1. CaB3F12 (P6_3/m, no. 176): r2SCAN calculated band gap in the semiconducting spin channel 9.98 eV
2. AuNbZrHf (P4mm, no. 99): r2SCAN interband contribution to ε2 at 0.5 eV 63, interband contribution to ε2 at 0.75 eV 53, interband contribution to ε2 at 1 eV 43, interband contribution to ε2 at 1.25 eV 29, interband contribution to ε2 at 1.5 eV 21, interband contribution to ε2 at 2 eV 18
3. IrInO4 (P2/c, no. 13): r2SCAN formation energy per atom -1.17 eV/atom
4. OsFeO4 (I4_1md, no. 109): r2SCAN+U electron effective mass 1.90 mₑ
5. Re2Gd2Si2B (C2/m, no. 12): r2SCAN Re quadrupolar coupling constant CQ (absolute value) 374 MHz, highest nuclear quadrupole resonance frequency of rhenium 112 MHz, Vzz(Si) 2.59 ×10²¹ V/m², electric field gradient asymmetry η at the silicon nucleus 0.38, Vzz(B) -2.09 ×10²¹ V/m², electric field gradient asymmetry η at the boron nucleus 0.57
6. InIrRhMg (F-43m, no. 216): r2SCAN elastic constant C11 252 GPa, elastic constant C12 129 GPa, elastic constant C44 106 GPa
7. DyCu2In (Fm-3m): r2SCAN rigidity modulus 44.9 GPa, elastic modulus 117 GPa, Poisson's coefficient ν 0.30, density ρ 9.47 g/cm^3, bulk modulus (K) 96.9 GPa, universal anisotropic index 0.20
8. Ba2Ir2Si2B (C2/m): r2SCAN formation energy per atom -0.76 eV/atom
9. PtGa2I4Br4 (C2/m): r2SCAN+rVV10 Vzz(Ga) 7.08 ×10²¹ V/m², electric field gradient asymmetry η at the gallium nucleus 0.64, Ga quadrupolar coupling constant CQ (absolute value) 29.3 MHz, highest nuclear quadrupole resonance frequency of gallium 15.6 MHz, Vzz(I) -62.0 ×10²¹ V/m², electric field gradient asymmetry η at the iodine nucleus 0.42
10. ordered Mg0.5Cd0.5Se (I-42d, no. 122): r2SCAN+rVV10 per-atom electron population of the occupied Cd(4d) states 10, centre of gravity of the occupied Cd 4d states with respect to the top of the valence band -7.47 eV, per-atom electron population of the occupied Se(4p) states 5.3, centre of gravity of the occupied Se 4p states with respect to the top of the valence band -1.64 eV
11. Ni5Co (Amm2, no. 38): r2SCAN elastic constant C11 371 GPa, elastic constant C12 130 GPa, elastic constant C13 153 GPa, elastic constant C22 398 GPa, elastic constant C23 154 GPa, elastic constant C33 370 GPa
12. Ni6Sc2Si (C2/m, no. 12): r2SCAN mean Bader charge on scandium atoms 1.60 e, mean Bader charge on nickel atoms -0.57 e, mean Bader charge on silicon atoms 0.20 e
13. DyPrRb2Te4 (P2/m, no. 10): r2SCAN+rVV10 nearest-neighbour bond length d(Dy–Te) 3.11 Å, nearest-neighbour bond length d(Pr–Te) 3.19 Å, nearest-neighbour bond length d(Rb–Te) 3.58 Å
14. Al12Ru4U3 (P6_3/mmc, no. 194): r2SCAN mean Bader charge on uranium atoms 1.09 e, mean Bader charge on ruthenium atoms -4.31 e, mean Bader charge on aluminum atoms 1.16 e
15. MgAlCrS4 (Imma): r2SCAN K/μ 1.95, vl 7.19 km/s, speed of sound (transverse waves) 3.97 km/s, average elastic wave velocity vm 4.42 km/s, Debye temperature (ΘD) 497 K, κ_min 1.2 W m-1 K-1
16. CsYFe2Cl8 (P-1): r2SCAN+U+rVV10 shifted to the HSE06 gap principal refractive index at 589 nm (55° from b) 1.78, refractive index n at 26° from [100] (λ = 589 nm) 1.79, refractive index at 589 nm approximately along c* 1.81